Relaxed structures from a DFT study of a neutral S atom on Si's site in clean Si(001)-2×1, calculated in a cell of four dimers

They can include metastable forms and reference structures, such as a clean host or a free molecule. Learned potentials proposed many of the starting structures, and made any amorphous part.

A slab (H16SSi111), relaxed in r2SCAN+rVV10 with the first 32 atoms held:
128
Lattice="10.8716 0 0 0 10.8716 0 0 0 32.5" pbc="T T F"
H 3.276 0.558 6
H 8.711 0.558 6
H 4.878 2.16 6
H 10.314 2.16 6
H 0.558 3.276 6
H 5.994 3.276 6
H 2.16 4.878 6
H 7.596 4.878 6
H 3.276 5.994 6
H 8.711 5.994 6
H 4.878 7.596 6
H 10.314 7.596 6
H 0.558 8.711 6
H 5.994 8.711 6
H 2.16 10.314 6
H 7.596 10.314 6
Si 4.077 1.359 6.968
Si 9.513 1.359 6.968
Si 1.359 4.077 6.968
Si 6.795 4.077 6.968
Si 4.077 6.795 6.968
Si 9.513 6.795 6.968
Si 1.359 9.513 6.968
Si 6.795 9.513 6.968
Si 0 0 8.327
Si 5.436 0 8.327
Si 2.718 2.718 8.327
Si 8.154 2.718 8.327
Si 0 5.436 8.327
Si 5.436 5.436 8.327
Si 2.718 8.154 8.327
Si 8.154 8.154 8.327
Si 1.359 1.359 9.68
Si 6.794 1.359 9.688
Si 4.077 4.077 9.687
Si 9.512 4.077 9.68
Si 1.359 6.794 9.688
Si 6.795 6.795 9.679
Si 4.077 9.512 9.68
Si 9.513 9.513 9.687
Si 2.718 0 11.034
Si 8.154 0 11.049
Si 0 2.718 11.034
Si 5.435 2.718 11.049
Si 2.718 5.435 11.049
Si 8.153 5.437 11.034
Si 0 8.154 11.049
Si 5.437 8.153 11.034
Si 4.07 1.353 12.4
Si 9.519 1.364 12.4
Si 1.353 4.07 12.4
Si 6.8 4.085 12.399
Si 4.085 6.8 12.399
Si 9.506 6.79 12.4
Si 1.364 9.519 12.4
Si 6.789 9.506 12.4
Si 0.006 0.007 13.76
Si 2.706 2.706 13.76
Si 8.164 2.731 13.755
Si 5.443 5.444 13.761
Si 10.864 5.429 13.757
Si 8.143 8.143 13.761
Si 2.731 8.164 13.755
Si 5.429 10.864 13.757
Si 1.355 1.355 15.147
Si 6.797 1.363 15.085
Si 4.074 4.074 15.091
Si 9.514 4.079 15.141
Si 1.363 6.798 15.085
Si 6.793 6.793 15.148
Si 4.079 9.514 15.141
Si 9.51 9.51 15.093
Si 8.153 0.007 16.435
Si 5.435 2.714 16.436
Si 2.714 5.435 16.436
Si 0.007 8.153 16.436
Si 10.867 2.718 16.513
Si 8.157 5.434 16.515
Si 5.434 8.157 16.515
Si 2.718 10.867 16.513
Si 9.482 1.333 17.84
Si 4.103 1.383 17.832
Si 6.768 4.042 17.831
Si 1.383 4.103 17.832
Si 4.042 6.768 17.831
Si 9.553 6.82 17.831
Si 1.333 9.482 17.84
Si 6.82 9.553 17.831
Si 5.459 0.035 19.202
Si 8.097 2.666 19.203
Si 2.763 2.763 19.185
Si 5.402 5.402 19.176
Si 0.035 5.459 19.202
Si 2.666 8.097 19.203
Si 8.223 8.223 19.167
Si 10.847 10.847 19.195
Si 1.373 1.374 20.442
Si 9.499 4.06 20.443
Si 6.819 6.82 20.373
Si 4.059 9.499 20.443
Si 4.083 4.083 20.647
Si 6.775 1.347 20.684
Si 1.347 6.775 20.684
Si 9.532 9.532 20.664
Si 8.142 5.464 21.718
Si 5.464 8.143 21.718
Si 10.864 2.71 21.78
Si 2.709 10.865 21.78
Si 5.406 2.725 22.077
Si 2.725 5.406 22.076
Si 10.853 8.144 22.073
Si 8.144 10.854 22.073
Si 6.917 4.18 23.214
Si 4.18 6.917 23.214
Si 3.91 1.349 23.33
Si 9.483 1.514 23.316
Si 1.35 3.909 23.33
Si 9.317 6.783 23.294
Si 6.783 9.316 23.294
Si 1.514 9.483 23.315
Si 10.154 4.74 24.008
Si 4.739 10.152 24.007
Si 0.679 0.679 24.071
S 5.866 5.866 24.368
Si 8.535 3.228 24.689
Si 3.227 8.534 24.689
Si 2.247 2.247 24.772
Si 7.56 7.559 24.789

A slab (H16SSi111), relaxed in r2SCAN+rVV10 with the first 32 atoms held:
128
Lattice="10.8716 0 0 0 10.8716 0 0 0 32.5" pbc="T T F"
H 3.276 0.558 6
H 8.711 0.558 6
H 4.878 2.16 6
H 10.314 2.16 6
H 0.558 3.276 6
H 5.994 3.276 6
H 2.16 4.878 6
H 7.596 4.878 6
H 3.276 5.994 6
H 8.711 5.994 6
H 4.878 7.596 6
H 10.314 7.596 6
H 0.558 8.711 6
H 5.994 8.711 6
H 2.16 10.314 6
H 7.596 10.314 6
Si 4.077 1.359 6.968
Si 9.513 1.359 6.968
Si 1.359 4.077 6.968
Si 6.795 4.077 6.968
Si 4.077 6.795 6.968
Si 9.513 6.795 6.968
Si 1.359 9.513 6.968
Si 6.795 9.513 6.968
Si 0 0 8.327
Si 5.436 0 8.327
Si 2.718 2.718 8.327
Si 8.154 2.718 8.327
Si 0 5.436 8.327
Si 5.436 5.436 8.327
Si 2.718 8.154 8.327
Si 8.154 8.154 8.327
Si 1.359 1.359 9.679
Si 6.795 1.359 9.688
Si 4.077 4.077 9.687
Si 9.513 4.077 9.68
Si 1.359 6.795 9.688
Si 6.795 6.795 9.679
Si 4.077 9.513 9.68
Si 9.513 9.513 9.687
Si 2.717 0 11.034
Si 8.154 0 11.049
Si 0 2.717 11.034
Si 5.435 2.719 11.049
Si 2.719 5.435 11.049
Si 8.153 5.437 11.034
Si 0 8.154 11.049
Si 5.437 8.153 11.034
Si 4.07 1.354 12.399
Si 9.519 1.364 12.4
Si 1.354 4.07 12.399
Si 6.8 4.085 12.399
Si 4.085 6.8 12.399
Si 9.505 6.79 12.4
Si 1.364 9.519 12.4
Si 6.79 9.505 12.4
Si 0.011 0.011 13.761
Si 2.71 2.71 13.761
Si 8.16 2.727 13.754
Si 5.447 5.447 13.762
Si 10.86 5.424 13.755
Si 8.147 8.147 13.762
Si 2.727 8.16 13.754
Si 5.424 10.86 13.755
Si 1.361 1.361 15.149
Si 6.792 1.358 15.082
Si 4.079 4.079 15.093
Si 9.51 4.075 15.141
Si 1.358 6.792 15.082
Si 6.798 6.798 15.149
Si 4.075 9.51 15.141
Si 9.515 9.515 15.094
Si 8.151 0.008 16.434
Si 5.437 2.712 16.436
Si 2.712 5.437 16.435
Si 0.008 8.151 16.434
Si 10.867 2.719 16.515
Si 8.159 5.435 16.516
Si 5.435 8.159 16.515
Si 2.719 10.867 16.515
Si 9.481 1.331 17.838
Si 4.108 1.38 17.835
Si 6.772 4.039 17.829
Si 1.38 4.108 17.835
Si 4.039 6.772 17.829
Si 9.555 6.821 17.831
Si 1.332 9.481 17.838
Si 6.821 9.555 17.831
Si 5.487 0.055 19.21
Si 2.733 2.733 19.18
Si 8.126 2.688 19.206
Si 5.379 5.38 19.165
Si 0.055 5.488 19.21
Si 2.688 8.126 19.206
Si 8.202 8.202 19.165
Si 10.816 10.816 19.191
Si 1.336 1.337 20.433
Si 6.79 6.79 20.362
Si 9.531 4.085 20.453
Si 4.085 9.531 20.454
Si 4.055 4.055 20.631
Si 6.82 1.371 20.69
Si 1.371 6.82 20.69
Si 9.501 9.501 20.672
Si 8.168 5.496 21.711
Si 5.497 8.168 21.712
Si 10.866 2.699 21.777
Si 2.698 10.866 21.778
Si 5.402 2.723 22.055
Si 2.723 5.402 22.056
Si 10.849 8.151 22.097
Si 8.151 10.85 22.097
Si 6.848 4.244 23.178
Si 4.245 6.847 23.179
Si 4.047 1.219 23.31
Si 9.657 1.36 23.329
Si 1.218 4.048 23.31
Si 9.372 6.719 23.305
Si 6.72 9.371 23.306
Si 1.359 9.658 23.329
Si 1.992 1.993 24.072
Si 8.859 3.432 24.076
Si 3.432 8.858 24.075
S 5.942 5.94 24.409
Si 10.397 5.03 24.626
Si 5.029 10.396 24.623
Si 7.643 7.64 24.668
Si 0.426 0.427 24.79

A slab (H16SSi111), relaxed in r2SCAN+rVV10 with the first 32 atoms held:
128
Lattice="10.8716 0 0 0 10.8716 0 0 0 32.5" pbc="T T F"
H 3.276 0.558 6
H 8.711 0.558 6
H 4.878 2.16 6
H 10.314 2.16 6
H 0.558 3.276 6
H 5.994 3.276 6
H 2.16 4.878 6
H 7.596 4.878 6
H 3.276 5.994 6
H 8.711 5.994 6
H 4.878 7.596 6
H 10.314 7.596 6
H 0.558 8.711 6
H 5.994 8.711 6
H 2.16 10.314 6
H 7.596 10.314 6
Si 4.077 1.359 6.968
Si 9.513 1.359 6.968
Si 1.359 4.077 6.968
Si 6.795 4.077 6.968
Si 4.077 6.795 6.968
Si 9.513 6.795 6.968
Si 1.359 9.513 6.968
Si 6.795 9.513 6.968
Si 0 0 8.327
Si 5.436 0 8.327
Si 2.718 2.718 8.327
Si 8.154 2.718 8.327
Si 0 5.436 8.327
Si 5.436 5.436 8.327
Si 2.718 8.154 8.327
Si 8.154 8.154 8.327
Si 1.359 1.359 9.68
Si 6.795 1.359 9.687
Si 4.077 4.077 9.687
Si 9.512 4.077 9.681
Si 1.359 6.795 9.687
Si 6.795 6.794 9.68
Si 4.077 9.513 9.68
Si 9.513 9.512 9.687
Si 2.718 0.001 11.036
Si 8.154 0 11.046
Si 0 2.718 11.035
Si 5.436 2.718 11.047
Si 2.718 5.436 11.047
Si 8.153 5.436 11.037
Si 0 8.154 11.048
Si 5.435 8.154 11.035
Si 4.072 1.356 12.4
Si 9.518 1.363 12.399
Si 1.354 4.072 12.399
Si 6.799 4.081 12.401
Si 4.081 6.8 12.399
Si 9.507 6.791 12.4
Si 1.364 9.518 12.4
Si 6.79 9.508 12.398
Si 0.01 0.01 13.759
Si 2.712 2.715 13.759
Si 8.161 2.722 13.758
Si 5.442 5.445 13.758
Si 10.862 5.426 13.756
Si 2.724 8.159 13.759
Si 8.147 8.15 13.758
Si 5.427 10.862 13.756
Si 1.362 1.363 15.139
Si 6.794 1.354 15.093
Si 4.075 4.084 15.099
Si 9.512 4.073 15.137
Si 1.355 6.792 15.093
Si 6.796 6.796 15.137
Si 4.076 9.512 15.138
Si 9.514 9.516 15.095
Si 8.156 0.002 16.447
Si 5.438 2.719 16.438
Si 10.868 8.15 16.44
Si 2.719 0.002 16.504
Si 0.004 2.722 16.508
Si 2.71 5.439 16.453
Si 8.155 5.435 16.503
Si 5.436 8.152 16.505
Si 9.494 1.342 17.834
Si 4.104 1.387 17.827
Si 1.373 4.106 17.85
Si 6.773 4.054 17.829
Si 4.047 6.781 17.836
Si 9.537 6.81 17.834
Si 1.333 9.488 17.823
Si 6.824 9.529 17.831
Si 5.476 0.037 19.175
Si 2.744 2.741 19.192
Si 8.136 2.705 19.192
Si 5.389 5.392 19.181
Si 0.028 5.482 19.22
Si 2.684 8.139 19.193
Si 8.185 8.166 19.19
Si 10.829 10.823 19.183
Si 1.363 1.329 20.439
Si 6.746 6.804 20.443
Si 4.073 9.543 20.442
Si 9.515 4.077 20.5
Si 6.833 1.349 20.617
Si 4.049 4.089 20.646
Si 9.51 9.487 20.635
Si 1.373 6.82 20.659
Si 2.743 0.031 21.785
Si 0.026 2.691 21.771
Si 8.208 5.57 21.756
Si 5.416 8.184 21.76
Si 5.391 2.642 21.949
Si 8.153 10.84 22.017
Si 2.714 5.456 22.065
Si 0.027 8.19 22.053
S 6.9 4.196 23.107
Si 4.103 1.232 23.35
Si 9.673 1.27 23.279
Si 1.212 4.072 23.293
Si 9.524 6.722 23.325
Si 4.234 6.821 23.287
Si 6.65 9.505 23.261
Si 1.383 9.691 23.316
Si 9.014 3.423 23.646
Si 2.025 2.027 24.017
Si 7.473 7.488 24.041
Si 3.457 8.889 23.987
Si 10.369 4.971 24.72
Si 5.912 5.887 24.746
Si 0.464 0.46 24.79
Si 5.037 10.428 24.757

A slab (H16SSi111), relaxed in r2SCAN+rVV10 with the first 32 atoms held:
128
Lattice="10.8716 0 0 0 10.8716 0 0 0 32.5" pbc="T T F"
H 3.276 0.558 6
H 8.711 0.558 6
H 4.878 2.16 6
H 10.314 2.16 6
H 0.558 3.276 6
H 5.994 3.276 6
H 2.16 4.878 6
H 7.596 4.878 6
H 3.276 5.994 6
H 8.711 5.994 6
H 4.878 7.596 6
H 10.314 7.596 6
H 0.558 8.711 6
H 5.994 8.711 6
H 2.16 10.314 6
H 7.596 10.314 6
Si 4.077 1.359 6.968
Si 9.513 1.359 6.968
Si 1.359 4.077 6.968
Si 6.795 4.077 6.968
Si 4.077 6.795 6.968
Si 9.513 6.795 6.968
Si 1.359 9.513 6.968
Si 6.795 9.513 6.968
Si 0 0 8.327
Si 5.436 0 8.327
Si 2.718 2.718 8.327
Si 8.154 2.718 8.327
Si 0 5.436 8.327
Si 5.436 5.436 8.327
Si 2.718 8.154 8.327
Si 8.154 8.154 8.327
Si 1.359 1.359 9.68
Si 6.795 1.359 9.687
Si 4.077 4.077 9.687
Si 9.512 4.077 9.68
Si 1.359 6.795 9.687
Si 6.795 6.794 9.68
Si 4.076 9.513 9.68
Si 9.513 9.513 9.687
Si 2.718 0.001 11.036
Si 8.154 0 11.047
Si 0 2.718 11.034
Si 5.436 2.718 11.049
Si 2.718 5.436 11.048
Si 8.153 5.434 11.037
Si 0 8.154 11.049
Si 5.436 8.153 11.033
Si 4.072 1.355 12.4
Si 9.519 1.364 12.398
Si 1.353 4.072 12.398
Si 6.799 4.081 12.404
Si 4.083 6.801 12.399
Si 9.508 6.788 12.4
Si 1.364 9.519 12.401
Si 6.789 9.507 12.397
Si 0.005 0.007 13.759
Si 2.706 2.709 13.757
Si 8.166 2.725 13.76
Si 5.439 5.444 13.76
Si 10.867 5.429 13.759
Si 8.142 8.143 13.755
Si 2.73 8.165 13.758
Si 5.43 10.864 13.756
Si 1.357 1.359 15.141
Si 6.8 1.355 15.092
Si 4.068 4.078 15.093
Si 9.516 4.079 15.141
Si 1.366 6.797 15.092
Si 6.79 6.796 15.142
Si 4.08 9.517 15.142
Si 9.509 9.506 15.089
Si 5.434 2.717 16.429
Si 0.002 8.153 16.435
Si 8.153 10.86 16.443
Si 2.718 0.001 16.509
Si 0.003 2.721 16.511
Si 2.718 5.442 16.451
Si 8.155 5.439 16.505
Si 5.434 8.156 16.515
Si 9.492 1.325 17.824
Si 4.105 1.389 17.828
Si 1.378 4.111 17.844
Si 6.762 4.053 17.817
Si 4.048 6.781 17.847
Si 9.543 6.82 17.829
Si 1.335 9.484 17.83
Si 6.822 9.53 17.847
Si 5.446 0.022 19.191
Si 8.097 2.666 19.16
Si 2.77 2.77 19.186
Si 5.421 5.413 19.189
Si 0.02 5.475 19.21
Si 2.66 8.113 19.208
Si 8.217 8.189 19.201
Si 10.851 10.843 19.186
Si 1.387 1.367 20.426
Si 9.493 4.031 20.425
Si 6.816 6.8 20.46
Si 4.075 9.488 20.457
Si 6.804 1.331 20.632
Si 4.061 4.138 20.65
Si 1.341 6.787 20.684
Si 9.533 9.53 20.653
Si 0.016 2.707 21.746
Si 2.744 0.026 21.774
Si 8.209 5.431 21.774
Si 5.424 8.128 21.784
Si 5.4 2.699 21.967
Si 8.151 10.858 22.045
Si 2.729 5.479 22.106
Si 10.862 8.17 22.073
S 6.846 4.198 23.116
Si 3.93 1.403 23.35
Si 9.474 1.532 23.257
Si 1.33 3.946 23.276
Si 4.226 6.866 23.334
Si 6.779 9.367 23.277
Si 1.511 9.549 23.314
Si 9.344 6.834 23.39
Si 0.664 0.75 24.039
Si 10.132 4.77 23.987
Si 4.749 10.191 24.01
Si 8.43 3.211 24.66
Si 7.536 7.596 24.665
Si 3.224 8.596 24.665
Si 2.234 2.318 24.757
Si 5.882 5.781 24.754

A slab (H16SSi111, net moment 1 μB), relaxed in r2SCAN+rVV10 with the first 32 atoms held:
128
Lattice="10.8716 0 0 0 10.8716 0 0 0 32.5" pbc="T T F"
H 3.276 0.558 6
H 8.711 0.558 6
H 4.878 2.16 6
H 10.314 2.16 6
H 0.558 3.276 6
H 5.994 3.276 6
H 2.16 4.878 6
H 7.596 4.878 6
H 3.276 5.994 6
H 8.711 5.994 6
H 4.878 7.596 6
H 10.314 7.596 6
H 0.558 8.711 6
H 5.994 8.711 6
H 2.16 10.314 6
H 7.596 10.314 6
Si 4.077 1.359 6.968
Si 9.513 1.359 6.968
Si 1.359 4.077 6.968
Si 6.795 4.077 6.968
Si 4.077 6.795 6.968
Si 9.513 6.795 6.968
Si 1.359 9.513 6.968
Si 6.795 9.513 6.968
Si 0 0 8.327
Si 5.436 0 8.327
Si 2.718 2.718 8.327
Si 8.154 2.718 8.327
Si 0 5.436 8.327
Si 5.436 5.436 8.327
Si 2.718 8.154 8.327
Si 8.154 8.154 8.327
Si 1.359 1.359 9.68
Si 6.795 1.359 9.687
Si 4.077 4.077 9.687
Si 9.512 4.077 9.681
Si 1.359 6.795 9.687
Si 6.795 6.794 9.68
Si 4.076 9.513 9.68
Si 9.513 9.513 9.687
Si 2.718 0 11.036
Si 8.154 0 11.047
Si 0 2.718 11.034
Si 5.436 2.719 11.048
Si 2.718 5.436 11.047
Si 8.152 5.435 11.036
Si 0 8.154 11.048
Si 5.436 8.153 11.034
Si 4.073 1.355 12.4
Si 9.519 1.363 12.399
Si 1.353 4.072 12.398
Si 6.799 4.081 12.404
Si 4.083 6.801 12.399
Si 9.506 6.789 12.398
Si 1.364 9.519 12.401
Si 6.79 9.507 12.397
Si 0.007 0.008 13.761
Si 2.708 2.71 13.756
Si 8.165 2.724 13.759
Si 5.44 5.444 13.761
Si 10.864 5.43 13.755
Si 8.144 8.145 13.757
Si 2.729 8.164 13.758
Si 5.431 10.864 13.756
Si 1.36 1.359 15.141
Si 6.8 1.354 15.093
Si 4.069 4.078 15.094
Si 9.516 4.077 15.139
Si 1.359 6.798 15.089
Si 6.793 6.796 15.142
Si 4.081 9.517 15.14
Si 9.511 9.509 15.094
Si 5.434 2.714 16.431
Si 2.707 5.439 16.444
Si 0.004 8.156 16.441
Si 8.155 10.865 16.449
Si 2.721 0.001 16.51
Si 0.004 2.72 16.51
Si 8.157 5.437 16.504
Si 5.436 8.157 16.511
Si 9.499 1.329 17.831
Si 4.105 1.389 17.832
Si 6.766 4.049 17.816
Si 1.378 4.106 17.846
Si 4.039 6.78 17.827
Si 9.545 6.816 17.829
Si 1.339 9.489 17.836
Si 6.821 9.532 17.848
Si 5.451 0.026 19.196
Si 8.112 2.676 19.169
Si 2.762 2.759 19.193
Si 5.398 5.406 19.161
Si 0.024 5.474 19.21
Si 2.672 8.115 19.204
Si 8.214 8.184 19.197
Si 10.86 10.849 19.199
Si 9.501 4.047 20.445
Si 6.773 6.805 20.422
Si 1.386 1.371 20.463
Si 4.067 9.505 20.462
Si 6.814 1.335 20.633
Si 4.062 4.128 20.641
Si 9.54 9.518 20.649
Si 1.356 6.782 20.673
Si 8.168 5.463 21.717
Si 2.737 0.019 21.803
Si 0.011 2.725 21.781
Si 5.417 8.13 21.762
Si 5.408 2.699 21.961
Si 8.18 10.865 22.038
Si 2.734 5.47 22.095
Si 0.017 8.17 22.06
S 6.861 4.187 23.096
Si 6.761 9.403 23.249
Si 9.523 1.504 23.272
Si 1.362 3.942 23.301
Si 9.397 6.747 23.292
Si 4.226 6.866 23.315
Si 1.528 9.518 23.349
Si 3.959 1.387 23.357
Si 0.706 0.715 24.02
Si 10.173 4.705 24.024
Si 4.72 10.165 24.019
Si 7.459 7.473 24.391
Si 8.475 3.177 24.671
Si 5.822 5.721 24.718
Si 3.225 8.543 24.731
Si 2.263 2.293 24.76

A slab (H16SSi111), relaxed in r2SCAN+rVV10 with the first 32 atoms held:
128
Lattice="10.8716 0 0 0 10.8716 0 0 0 32.5" pbc="T T F"
H 3.276 0.558 6
H 8.711 0.558 6
H 4.878 2.16 6
H 10.314 2.16 6
H 0.558 3.276 6
H 5.994 3.276 6
H 2.16 4.878 6
H 7.596 4.878 6
H 3.276 5.994 6
H 8.711 5.994 6
H 4.878 7.596 6
H 10.314 7.596 6
H 0.558 8.711 6
H 5.994 8.711 6
H 2.16 10.314 6
H 7.596 10.314 6
Si 4.077 1.359 6.968
Si 9.513 1.359 6.968
Si 1.359 4.077 6.968
Si 6.795 4.077 6.968
Si 4.077 6.795 6.968
Si 9.513 6.795 6.968
Si 1.359 9.513 6.968
Si 6.795 9.513 6.968
Si 0 0 8.327
Si 5.436 0 8.327
Si 2.718 2.718 8.327
Si 8.154 2.718 8.327
Si 0 5.436 8.327
Si 5.436 5.436 8.327
Si 2.718 8.154 8.327
Si 8.154 8.154 8.327
Si 1.36 1.359 9.681
Si 6.795 1.359 9.687
Si 4.077 4.077 9.687
Si 9.512 4.077 9.68
Si 1.359 6.795 9.686
Si 6.795 6.794 9.681
Si 4.077 9.513 9.68
Si 9.513 9.513 9.687
Si 2.719 0 11.036
Si 8.154 0 11.047
Si 0 2.718 11.035
Si 5.436 2.718 11.047
Si 2.718 5.436 11.046
Si 8.154 5.435 11.037
Si 0 8.154 11.048
Si 5.435 8.154 11.035
Si 4.074 1.354 12.4
Si 9.518 1.364 12.399
Si 1.354 4.072 12.397
Si 6.799 4.081 12.401
Si 4.08 6.801 12.399
Si 9.509 6.789 12.4
Si 1.364 9.518 12.401
Si 6.79 9.508 12.399
Si 0.006 0.006 13.759
Si 2.708 2.709 13.756
Si 8.163 2.724 13.759
Si 5.439 5.443 13.757
Si 10.868 5.429 13.758
Si 8.144 8.144 13.756
Si 2.728 8.164 13.759
Si 5.433 10.867 13.76
Si 1.358 1.359 15.138
Si 6.802 1.357 15.1
Si 4.072 4.076 15.093
Si 9.514 4.079 15.137
Si 1.362 6.796 15.095
Si 6.791 6.794 15.137
Si 4.081 9.516 15.139
Si 9.509 9.509 15.092
Si 5.437 2.721 16.438
Si 2.721 5.438 16.447
Si 10.867 8.15 16.44
Si 2.719 0.001 16.504
Si 10.87 2.719 16.505
Si 8.153 5.437 16.503
Si 5.44 8.158 16.509
Si 8.157 10.863 16.453
Si 9.499 1.329 17.836
Si 4.105 1.387 17.827
Si 1.375 4.106 17.831
Si 6.771 4.057 17.83
Si 4.061 6.776 17.835
Si 9.527 6.819 17.834
Si 1.334 9.486 17.822
Si 6.824 9.526 17.851
Si 5.458 0.027 19.19
Si 8.109 2.672 19.18
Si 2.755 2.759 19.176
Si 5.424 5.42 19.194
Si 0.012 5.467 19.189
Si 2.669 8.111 19.182
Si 8.199 8.179 19.223
Si 10.856 10.837 19.192
Si 1.39 1.355 20.441
Si 9.522 4.027 20.442
Si 4.047 9.517 20.436
Si 6.795 6.796 20.507
Si 6.806 1.332 20.645
Si 4.067 4.117 20.617
Si 1.333 6.792 20.634
Si 9.537 9.526 20.659
Si 2.75 0.025 21.783
Si 0.03 2.695 21.759
Si 8.29 5.485 21.76
Si 5.408 8.183 21.772
Si 5.362 2.676 21.949
Si 2.686 5.436 22.017
Si 0.036 8.181 22.053
Si 8.173 10.868 22.063
S 6.912 4.18 23.109
Si 3.95 1.386 23.349
Si 9.539 1.512 23.287
Si 1.348 3.934 23.257
Si 9.439 6.807 23.326
Si 3.983 6.959 23.279
Si 6.788 9.37 23.296
Si 1.539 9.537 23.315
Si 6.135 6.297 23.634
Si 0.735 0.738 23.987
Si 10.206 4.756 24.042
Si 4.741 10.179 24.022
Si 8.608 3.191 24.746
Si 7.682 7.647 24.715
Si 2.272 2.32 24.753
Si 3.172 8.616 24.795

A slab (H16SSi111), relaxed in r2SCAN+rVV10 with the first 32 atoms held:
128
Lattice="10.8716 0 0 0 10.8716 0 0 0 32.5" pbc="T T F"
H 3.276 0.558 6
H 8.711 0.558 6
H 4.878 2.16 6
H 10.314 2.16 6
H 0.558 3.276 6
H 5.994 3.276 6
H 2.16 4.878 6
H 7.596 4.878 6
H 3.276 5.994 6
H 8.711 5.994 6
H 4.878 7.596 6
H 10.314 7.596 6
H 0.558 8.711 6
H 5.994 8.711 6
H 2.16 10.314 6
H 7.596 10.314 6
Si 4.077 1.359 6.968
Si 9.513 1.359 6.968
Si 1.359 4.077 6.968
Si 6.795 4.077 6.968
Si 4.077 6.795 6.968
Si 9.513 6.795 6.968
Si 1.359 9.513 6.968
Si 6.795 9.513 6.968
Si 0 0 8.327
Si 5.436 0 8.327
Si 2.718 2.718 8.327
Si 8.154 2.718 8.327
Si 0 5.436 8.327
Si 5.436 5.436 8.327
Si 2.718 8.154 8.327
Si 8.154 8.154 8.327
Si 1.359 1.359 9.679
Si 6.794 1.36 9.688
Si 4.077 4.076 9.688
Si 9.513 4.077 9.679
Si 1.359 6.795 9.688
Si 6.795 6.795 9.68
Si 4.077 9.513 9.68
Si 9.513 9.513 9.688
Si 2.717 -0.001 11.034
Si 8.153 0.001 11.048
Si 0 2.718 11.033
Si 2.718 5.435 11.048
Si 8.155 5.437 11.034
Si 0 8.154 11.05
Si 5.436 8.154 11.033
Si 5.436 2.718 11.052
Si 4.069 1.35 12.401
Si 9.518 1.366 12.398
Si 1.353 4.07 12.398
Si 6.803 4.086 12.401
Si 4.083 6.801 12.398
Si 9.507 6.789 12.401
Si 1.364 9.519 12.401
Si 6.788 9.507 12.398
Si 0.005 0.009 13.758
Si 2.705 2.706 13.757
Si 8.166 2.73 13.757
Si 5.446 5.448 13.758
Si 10.867 5.427 13.758
Si 8.143 8.146 13.758
Si 2.729 8.162 13.758
Si 5.425 10.859 13.759
Si 1.353 1.357 15.144
Si 6.794 1.361 15.082
Si 4.077 4.075 15.082
Si 9.518 4.079 15.144
Si 1.362 6.795 15.09
Si 6.793 6.801 15.148
Si 4.078 9.506 15.148
Si 9.509 9.512 15.09
Si 8.145 0.003 16.432
Si 5.436 2.718 16.428
Si 2.727 5.433 16.433
Si 0 8.154 16.434
Si 0 2.718 16.52
Si 8.161 5.444 16.508
Si 5.436 8.154 16.533
Si 2.71 10.864 16.508
Si 9.472 1.326 17.831
Si 4.103 1.382 17.815
Si 1.399 4.11 17.83
Si 6.768 4.055 17.815
Si 4.045 6.755 17.848
Si 9.543 6.828 17.834
Si 1.328 9.48 17.834
Si 6.827 9.552 17.848
Si 5.438 0.035 19.199
Si 2.759 2.732 19.184
Si 8.112 2.705 19.184
Si 5.434 5.4 19.2
Si 0.051 5.476 19.178
Si 2.669 8.102 19.196
Si 8.202 8.206 19.196
Si 10.821 10.831 19.178
Si 1.337 1.358 20.418
Si 9.535 4.077 20.418
Si 6.804 6.823 20.449
Si 4.069 9.483 20.448
Si 6.811 1.34 20.626
Si 4.06 4.095 20.627
Si 1.356 6.778 20.666
Si 9.516 9.53 20.666
Si 0.001 2.718 21.745
Si 8.215 5.477 21.71
Si 2.659 10.831 21.709
Si 5.437 8.154 21.79
S 5.435 2.717 22.003
Si 8.155 0.017 22.098
Si 2.718 5.42 22.098
Si 0.001 8.154 22.081
Si 3.751 1.299 23.273
Si 9.565 1.514 23.287
Si 1.306 3.925 23.286
Si 7.126 4.14 23.277
Si 9.356 6.798 23.305
Si 4.087 6.938 23.315
Si 6.786 9.372 23.314
Si 1.517 9.511 23.304
Si 0.745 0.701 24.034
Si 10.128 4.737 24.038
Si 6.146 6.132 23.98
Si 4.728 10.179 23.979
Si 2.257 2.334 24.796
Si 8.617 3.103 24.8
Si 7.692 7.699 24.758
Si 3.182 8.612 24.757
